formula & space group & system & method & remark & result \\
\hline
gas-phase EI fragmentation pathway OsI₃ + e⁻ → OsI₂ + I⁺ + 2e⁻ & - & - & CCSD(T)//ωB97X-D3(BJ) & not checked against measurements; includes a large, rough spin-orbit shift & thermochemical threshold energy at 0 K 12.29 eV \\
Si & P63/mmc & Pb on Si's site at the I3 (T2) stacking fault on (0001), charge 0, relative to its site in the bulk & r2SCAN (VASP) & not checked against measurements & site energy (1.2 Å from the fault's middle, in hexagonal stacking) 0.006 eV; site energy (2.0 Å from the fault's middle, in cubic stacking) 0.069 eV; site energy (4.3 Å from the fault's middle, in cubic stacking) 0.070 eV; site energy (5.1 Å from the fault's middle, in hexagonal stacking) 0.016 eV; site energy (13.8 Å from the fault's middle, in hexagonal stacking) -0.001 eV \\
O-covered Mo(110) (0.50 ML, threefold sites, 2×1) & - & Cl atom (bonded to 3 Mo of the surface) of reacted SiCl4 (split into Cl3Si (on O) and Cl (on Mo)), coverage 0.89 per nm² & r2SCAN on r2SCAN+rVV10 geometries & other products may be lower & Bader charge of Cl (ground state) -0.55 e; Bader charge of Cl (with the core hole, counting its charge) -0.04 e; adsorbate's gain of Bader electrons with the core hole (which overstates the charge transfer) 0.50 \\
amorphous oxide with a metal composition of In:Ga:Zn = 2:2:1 & - & O atom (bonded to 2 In and 1 Ga; to 1 In and 2 Ga without the defect; 3.38 Å from the defect) at interstitial H (charge -1; as H on metal; nearest metals Zn at 1.6 Å, In at 2.1 Å, Ga at 2.7 Å, In at 2.8 Å and In at 3.3 Å) & LAK on r2SCAN geometries & such values missed their lab check; a learned potential made the glass; usually not the lowest form at this charge; includes a lasting rearrangement of the glass & quadrupole coupling C_Q of ¹⁷O -4.13 MHz \\
tungsten (W) & Im$\bar{3}$m & diffusion of interstitial F, at the highest saddle for diffusion in three dimensions, F next to 5 W & r2SCAN meta-GGA & - & shortest F-W distance 1.98 Å; distance of F from the nearest ideal W site 1.65 Å; length of F's hop 1.12 Å \\
single O atom inserted into amorphous TiN & - & mean over cells & r2SCAN on a learned potential's geometries & a learned potential made the glass; too high, as those sites weren't relaxed in DFT & median energy of its other sites above the most stable 3.23 eV \\
Ti_Al at the Σ3 (112)[1$\bar{1}$0] STGB in CsCl-type RuAl & - & one solute atom per 0.87 nm² & r2SCAN meta-GGA & not checked against measurements; the host has moments that may be an artifact & segregation energy from a substitutional site in bulk RuAl (negative if bound) (most stable site) -0.10 eV \\
monoclinic (P21/c) HfO2 with Be on 3.12% of the cation sites and compensating vacancies on 1.56% of the O sites & - & stress-free, one quasi-random Hf31BeO63 cell & HSE06 hybrid DFT & not checked against measurements & theoretical band gap (counting any defect levels) 5.45 eV \\
hydroxylated α-Al2O3(0001), with 15.3 bridging OH per nm² & - & reaction O-H* + (O)2AlEt* → (O)3Al* + C2H6 (later ligand exchange; following O-H* + AlEt3 → O-AlEt2* + C2H6 and then O-H* + O-AlEt2* → (O)2AlEt* + C2H6; the grafted Al is bonded to one Al, two O and one OH of the surface), 1.37 nm² cell & r2SCAN+rVV10 & - & zero-point correction to the activation barrier -0.10 eV; zero-point correction to the reaction energy (to the separated products) -0.03 eV \\
dissociation of adsorbed NH$_3$ into adsorbed NH$_2$ and H on Ru(0001) with 1.3 preadsorbed Cp ligands per nm² & - & 1.59 nm² cell & harmonic transition-state theory on rev-vdW-DF2 & this method missed its lab check on clean surfaces' barriers & log10 of the forward rate constant in s⁻¹ (200 °C) 2.6; log10 of the forward rate constant in s⁻¹ (300 °C) 4.4; log10 of the forward rate constant in s⁻¹ (400 °C) 5.7; log10 of the backward rate constant in s⁻¹ (300 °C, per site at unit coverages) 1.6 \\
otherwise H-covered Si(001)-2×1, with one C atom in the nearest like top site that isn't bonded to the site & - & reaction SiHCl3(g) → SiHCl2* + Cl* (dissociative adsorption) at the two atoms of one dimer (bare Si and bare Si), 2.36 nm² cell & rev-vdW-DF2//r2SCAN+rVV10 & r2SCAN+rVV10 missed its lab check on barriers & activation barrier (from the adsorbed state) 0.27 eV; transition-state energy (relative to the separated reactants) -0.17 eV; reverse barrier 2.14 eV; overall barrier (largest rise from any state to a later one) 0.27 eV \\
a-In-Ga-O (cation ratio In:Ga = 1:1) & - & In atom (bonded to 6 O; 3.23 Å from the defect) at interstitial H (charge -1; as a hydroxyl; nearest metals Ga at 2.4 Å, Ga at 2.5 Å, Ga at 2.5 Å, Ga at 2.8 Å and In at 2.9 Å) & HSE06 on r2SCAN geometries & such values missed their lab check, which had only other elements; a learned potential made the glass; it may ionize in a larger cell; metals trap two of the electrons, and in HSE06 such forms are almost never as stable as charge +1; includes a lasting rearrangement of the glass & quadrupole coupling C_Q of ¹¹⁵In 273 MHz \\